When the V_Si defect in β-silicon nitride (P63/m, hexagonal) (charge -3, spin 1/2, about Cs symmetry, nucleus: N with 2 Si at 1.66 Å, 2.64 Å from the atom with the most spin) is calculated with DD-PBE0 on HSE06 geometries, the isotropic hyperfine parameter A_iso of ¹⁴N is 41.1 MHz, the ¹⁴N anisotropic hyperfine constant b (A∥ = a + 2b) is 6.66 MHz, the ¹⁴N nuclear quadrupole coupling constant is -1.79 MHz and the spin density integrated over the atom's Voronoi cell is 0.136 electrons.
We ran RPBE ΔSCF on r²SCAN+rVV10 geometries on a Ta atom (in C12H29N3Ta; bonded to 3 N, and to 2 Si and Ti of the surface) of reacted Ta(NtBu)(NEt2)3 (split into C12H29N3Ta (on Si and Ti) and C4H10N (on Si and Ti)) on clean C54-TiSi2(001) (adsorption density 0.64 nm⁻²) (remark: its lab check passed, but had no case like this; the thin slab distorts; the surface is metastable, as it has a lower form; its calibration, in a metal, may not carry over; other products may be lower; less sure for a transition metal in a compound) and found that its Ta 4f7/2 binding energy (referenced to the Fermi level, calibrated to one measured line) is 23.16 eV.
When the second transition state in the aqueous cleavage of the Ti-N bond of Ti(OH)3-NH2 (a cluster model of the oxidised surface of a nitride of Ti) by H2O2 (keeping its O-O bond) (3 further explicit waters, etchant at 1 mol/L, a path on which the metal first binds the new group; at this point: H transfer) is calculated with ωB97M-V/SMD//B3LYP-D4, the WBI of the Ti–N bond to the leaving group is 0.34, the central Ti atomic charge (IAO) is 1.41 e and the IAO partial charge of the leaving nitrogen atom is -0.80 e.
We ran optB88-vdW//rev-vdW-DF2 on the bond scission of adsorbed MoO(OH)Br2 that gives MoOBr2* and OH* on the Si-terminated (110) surface of Mo3Si (remark: the same calculation in rev-vdW-DF2 missed its lab check) and found that its activation energy (Ea) relative to the adsorbed reactant state is 0.33 eV.
When a Mo atom (in a molecule with no bond to the surface; bonded to 6 C) of intact adsorbed Mo(CO)6 on amorphous SiO2 with 4.1 OH per nm² (coverage 0.69 per nm²) is calculated with r²SCAN+rVV10 (remark: one small patch, and a learned potential made the glass; the surface is metastable, as it has a lower form), the shortest Mo–C bond is 2.00 Å, the Mo-C bond length (max) is 2.09 Å and the vertical offset Δz from the highest non-H atom of the pre-adsorption surface is 0.7 Å.
We ran r²SCAN+rVV10 on hydroxylated wurtzite ZnO(0001), with 5.6 bridging OH per nm², after adsorbing 0.9 HF per nm² (1.08 nm² cell) (remark: a rebuilt layer, which a real surface needn't reach; the polar slab has an unscreened field) and found that its change in the vacuum level from the unmodified surface, with potentials aligned deep in the slab is 0.98 eV.
We ran RPBE//rev-vdW-DF2 on CH3CH_ad → CH3_ad + CH_ad on NiSi(010) (Ni/Si-term., b < a < c) (remark: the surface itself rearranges) and found that its activation energy (Ea) relative to the adsorbed reactant state is 1.76 eV.
We ran RPBE on r²SCAN geometries on La diffusion by exchange with a vacancy in cubic rhodium metal (Fm-3m, cubic) (replacing rhodium, with a rhodium-site vacancy as its partner) (remark: not checked against measurements) and found that its migration energy for three-dimensional diffusion is 1.86 eV, its highest transition-state energy among the impurity hops, referenced to the ground-state impurity–vacancy complex is 1.86 eV and its Eb(solute–vacancy), with Eb > 0 for attraction is 1.10 eV.
When cubic scandium trialuminide (Pm-3m, cubic) is calculated with PBEsol on rescaled r²SCAN geometries (remark: not checked against measurements), the area-normalized bulk ballistic conductance G_bal/A along [1-10] at 300 K is 0.576 ×10¹⁵ S/m².
We ran DFT (PBEsol) on a 3-atom Pt nanocluster on Ru(0001) with O occupying 25% of the hcp hollows in a (2×2) superstructure (most stable cluster geometry obtained, surface reaction not included) (remark: the same calculation in r2SCAN+rVV10 missed its lab check) and found that its island binding energy per atom with respect to well-separated adatoms (> 0 if bound) is 0.37 eV and its energy per atom above the bulk-metal reference is 0.91 eV.
We ran r²SCAN+rVV10 on polar orthorhombic (Pca21) HfO2 with Y on 6.25% of the cation sites and Nb on 6.25% of the cation sites (stress-free, one quasi-random Hf28Y2Nb2O64 cell, uniform polarization reversal with the polar and spacer layers swapping roles) (remark: not checked against measurements) and found that its ΔE(reversed − initial), same dopant site occupancy is -1.4 meV per formula unit and its Ps along c (ΔP/2) is 53.8 μC/cm2.
When an O vacancy near the interface of amorphous SiO2 on amorphous InGaZnO4 (0.1 Å into the amorphous SiO2 from interface 2, total charge +2, reaction: H in the O vacancy + H on a nearby anion → the vacancy + H2) is calculated with HISS (remark: one path at one site in one model; a doubtful saddle; no saddle lies above both ends; not checked against measurements), the activation barrier in the forward direction is 2.10 eV.